Computed values

Sb (Pm-3m) | GGA-PBE | mean density of states in a window of roughly ±0.4 eV centred on E<sub>F</sub> 0.534 states/eV per atom
CoNi4Si10 (Immm), -1% biaxial strain in the (100) plane | r²SCAN | mean density of states in a window of roughly ±0.4 eV centred on E<sub>F</sub> 0.179 states/eV per atom | E<sub>strained</sub> − E<sub>unstrained</sub> 2.580 meV atom⁻¹ | avg. in-plane stress (+ = tension) -3.231 GPa
La<sub>5</sub>AgPb<sub>3</sub> (P6<sub>3</sub>/mcm), +2.4% biaxial strain in the (10-10) plane | PBE+D3(BJ) (remark: doubtful) | mean density of states in a window of roughly ±0.4 eV centred on E<sub>F</sub> 0.951 states/eV per atom
RuCo<sub>2</sub>NiSi<sub>8</sub> (C2/m), +1% biaxial strain in the (010) plane | TPSS (remark: doubtful: the average over energy may be far from the value at the Fermi level itself, and can even change the other way) | mean density of states in a window of roughly ±0.4 eV centred on E<sub>F</sub> 0.368 states/eV per atom